Simulation summary

ωB97M-V/SMD//B3LYP-D4 predicts that Si–Ge bond cleavage in SiH$_2$(GeH$_3$)-GeH$_3$ (a cluster model of SiGe) by OH⁻ in aqueous solution (microsolvated by 3 extra waters, 1 mol/L etchant, direct reaction without forming an adduct, not the most favorable path found) (remark: this method missed its lab check; ωB97M-V's barriers for Ge and SiGe are far above those from measured etch rates) has a Gibbs energy barrier at 25 °C (largest rise from the reactants or any minimum reached first) of 60.9 kJ/mol.
PBE0-D3(BJ)/SMD//B3LYP-D4 predicts that Si-H scission by F⁻(aq) (SiGe model cluster: Si(GeH$_3$)(SiH$_3$)$_2$-H) (3 additional explicit water molecules, 1 M etchant, associative mechanism) (remark: this method missed its lab check) has a Gibbs energy barrier at 25 °C (largest rise from the reactants or any minimum reached first) of 124.8 kJ/mol and a log10 of the Eyring rate per bond in s⁻¹ (25 °C, 1 mol/L of etchant) of -9.1.
LC-ωPBE-D3(BJ)/SMD//B3LYP-D4 predicts that the attack of aqueous HF$_2$⁻ on the SiGe cluster model Ge(GeH$_3$)(SiH$_3$)(OH)-GeH$_3$ with cleavage of the Ge–Ge bond (direct mechanism with no adduct intermediate, 3 additional explicit waters, etchant concentration 1 mol/L) (remark: this method missed its lab check; ωB97M-V's barriers for Ge and SiGe are far above those from measured etch rates) has a Gibbs energy barrier at 25 °C (largest rise from the reactants or any minimum reached first) of 163.0 kJ/mol and a log10 of the Eyring rate per bond in s⁻¹ (25 °C, 1 mol/L of etchant) of -15.8.
ωB97M-V/SMD//B3LYP-D4 gives the aqueous cleavage of the B-O bond of B(OH)2-OSi(OH)3 (a cluster model of borosilicate glass) by water (helped by F⁻) (3 additional explicit water molecules, 1 M etchant, associative mechanism) (remark: this method missed its lab check) a Gibbs energy barrier at 25 °C (largest rise from the reactants or any minimum reached first) of 41.3 kJ/mol, a log10 of the Eyring rate per bond in s⁻¹ (25 °C, 1 mol/L of etchant) of 5.6 and a log10 of the second-order Eyring rate constant per bond in L mol⁻¹ s⁻¹ (25 °C, dilute limit) of 5.6.
PBE0-D3(BJ)/SMD//B3LYP-D4 predicts that the aqueous cleavage of the B-O bond of [B(OH)2F-OSiH3]⁻ (a cluster model of borosilicate glass) by acid hydrolysis with H3O⁺ (1 M etchant, +3 explicit H2O, dissociative route) (remark: this method missed its lab check) has a Gibbs energy barrier at 25 °C (largest rise from the reactants or any minimum reached first) of 35.6 kJ/mol and a log10 of the Eyring rate per bond in s⁻¹ (25 °C, 1 mol/L of etchant) of 6.6.
ωB97M-V/SMD//B3LYP-D4 gives the aqueous cleavage of the B-O bond of BF2-OSi(OH)3 (a cluster model of borosilicate glass) by HF (3 further explicit waters, etchant at 1 mol/L, associative path) (remark: this method missed its lab check; rough, as its top isn't a saddle) a Gibbs energy barrier at 25 °C (largest rise from the reactants or any minimum reached first) of 83.4 kJ/mol, a log10 of the Eyring rate per bond in s⁻¹ (25 °C, 1 mol/L of etchant) of -1.8 and a log10 of the second-order Eyring rate constant per bond in L mol⁻¹ s⁻¹ (25 °C, dilute limit) of 6.2.
ωB97M-V/SMD//B3LYP-D4 gives the oxidative reaction between the HO$_2$⁻ ion and the Ge–H bond of GeH$_2$(SiH$_3$)–H (model cluster for SiGe) in aqueous medium (microsolvated by 3 additional waters, 1 mol/L etchant, concerted oxidation) (remark: this method missed its lab check; B3LYP-D4 and ωB97M-V disagree, so the saddle may be misplaced; probably too high, as this functional overestimates saddles with a long O-O bond; ωB97M-V's barriers for Ge and SiGe are far above those from measured etch rates) a Gibbs energy barrier at 25 °C (largest rise from the reactants or any minimum reached first) of 137.7 kJ/mol, a log10 of the Eyring rate per bond in s⁻¹ (25 °C, 1 mol/L of etchant) of -11.3 and a log10 of the second-order Eyring rate constant per bond in L mol⁻¹ s⁻¹ (25 °C, dilute limit) of -11.3.
PBE0-D3(BJ)/SMD//B3LYP-D4 predicts that NH$_3$-facilitated water attack on cluster-modeled SnO$_2$ (Sn(OH)$_3$-OSn(OH)$_3$) with Sn-O bond rupture in an aqueous medium (extra explicit H2O: 3, etchant: 1 mol/L, reaction type: hydrolysis) (remark: this method missed its lab check; the metal has fewer neighbors than in many solids, so may react far more easily than its film; the metal may hold too few waters; ωB97M-V's barriers on metals are below measured ones; forms with a further bridge, which can be much lower, were left out) has a Gibbs energy barrier at 25 °C (largest rise from the reactants or any minimum reached first) of 35.5 kJ/mol and a log10 of the Eyring rate per bond in s⁻¹ (25 °C, 1 mol/L of etchant) of 6.6.
LC-ωPBE-D3(BJ)/SMD//B3LYP-D4 gives splitting of SiF$_3$–CH$_3$ (a cluster mimicking low-k organosilica) at the Si–C bond by F⁻ in water (4 additional explicit water molecules, 1 M etchant, associative mechanism) (remark: this method missed its lab check) a Gibbs energy barrier at 25 °C (largest rise from the reactants or any minimum reached first) of 122.2 kJ/mol and a log10 of the Eyring rate per bond in s⁻¹ (25 °C, 1 mol/L of etchant) of -8.6.
ωB97M-V/C-PCM//B3LYP-D4 predicts that hydrolytic Si–N scission mediated by aqueous H$_3$PO$_4$ in a SiF$_3$-NHSiH$_3$ cluster representing silicon nitride (3 additional explicit water molecules, 1 M etchant, associative mechanism) (remark: this method missed its lab check; ωB97M-V's Si-N barriers are far below those from measured etch rates) has a Gibbs energy barrier at 25 °C (largest rise from the reactants or any minimum reached first) of 53.2 kJ/mol and a log10 of the Eyring rate per bond in s⁻¹ (25 °C, 1 mol/L of etchant) of 3.5.
ωB97M-V/C-PCM//B3LYP-D4 predicts that the aqueous cleavage of the Si-N bond of Si(NH2)-NH at a corner of the cage Si4(NH)6, whose other corners bear H (a cluster model of silicon nitride) by water (associative reaction in pure water with 3 more waters included explicitly) (remark: this method missed its lab check; ωB97M-V's Si-N barriers are far below those from measured etch rates) has a Gibbs energy barrier at 25 °C (largest rise from the reactants or any minimum reached first) of 86.9 kJ/mol and a log10 of the Eyring rate per bond in s⁻¹ (25 °C, in pure water) of -2.4.
ωB97M-V/SMD//B3LYP-D4 predicts that the aqueous cleavage of the Si-O bond of Si(OH)-O at a bridgehead of the cage Si(OSiH2O)3SiH (a cluster model of SiO2) by HF with H3O⁺ (extra explicit H2O: 3, etchant: 1 mol/L, preassociated, mechanism: associative) (remark: this method missed its lab check) has a Gibbs energy barrier at 25 °C (largest rise from the reactants or any minimum reached first) of 69.9 kJ/mol and a log10 of the Eyring rate per bond in s⁻¹ (25 °C, 1 mol/L of preassociated etchant) of 0.5.
ωB97M-V/C-PCM//B3LYP-D4 predicts that the aqueous cleavage of the Si-O bond of SiF2-O in the ring SiF2O(SiH2O) (a cluster model of strained SiO2) by HF2⁻ (3 further explicit waters, etchant at 1 mol/L, an alternative to the lowest path found, associative path) (remark: this method missed its lab check; rough, as a constrained structure stands in for a saddle) has a Gibbs energy barrier at 25 °C (largest rise from the reactants or any minimum reached first) of 36.0 kJ/mol.
ωB97M-V/C-PCM//B3LYP-D4 gives the aqueous cleavage of the Si-O bond of Si(OH)3-OSO2OH (a cluster model of SiO2 in sulfuric acid) by acid hydrolysis with H3O⁺ (3 additional explicit water molecules, 1 M etchant, associative mechanism) (remark: this method missed its lab check; probably too high, as the hydronium must stay beside the bond) a Gibbs energy barrier at 25 °C (largest rise from the reactants or any minimum reached first) of 49.3 kJ/mol and a log10 of the Eyring rate per bond in s⁻¹ (25 °C, 1 mol/L of etchant) of 4.2.
LC-ωPBE-D3(BJ)/SMD//B3LYP-D4 predicts that the aqueous cleavage of the Si-O bond of Si(OSi(OH)3)F2-OSi(OH)3 (a cluster model of SiO2) by F⁻ (plus 3 explicit H2O, etchant conc. 1 M, proceeding associatively on a path other than the lowest found) (remark: this method missed its lab check) has a Gibbs energy barrier at 25 °C (largest rise from the reactants or any minimum reached first) of 56.2 kJ/mol.
DLPNO-CCSD(T)/CBS//B3LYP-D4 plus ωB97M-V/SMD solvation gives the aqueous cleavage of the Si-Cl bond of Si(SiH3)3-Cl (a cluster model of silicon after a halogen's etch) by water (3 further explicit waters, in pure water, associative path) (remark: this method missed its lab check) a Gibbs energy barrier at 25 °C (largest rise from the reactants or any minimum reached first) of 39.2 kJ/mol and a log10 of the Eyring rate per bond in s⁻¹ (25 °C, in pure water) of 5.9.